DFT results

| crystal | space group | method | bulk modulus [GPa] |
|---|---|---|---|
| BaBTe$_{3}$ | P1, No. 1 | DFT-r2SCAN | 18 |
| VHf$_{2}$WC$_{4}$ | Pmmm, No. 47 | DFT-PBEsol | 289 |
| WZn$_{2}$Ga | P4/mmm, No. 123 | DFT-HSE06 | 155 |
| Sc$_{4}$Au$_{4}$Cu$_{3}$Ag | I4mm, No. 107 | DFT-PBEsol | 126 |
| TiNbCoAl5 | P4/mmm | DFT-PBEsol | 134 |
| KNa$_{2}$CdH$_{5}$ | Immm, No. 71 | DFT-PBEsol | 28 |
| ZnCu4S4Te | I-4 | MACE-MPA-0 (machine-learned potential) | 69 |
| Sc$_{6}$In$_{4}$GaSn | I4/mmm, No. 139 | PET-MAD-S 1.6 (machine-learned potential) | 60 |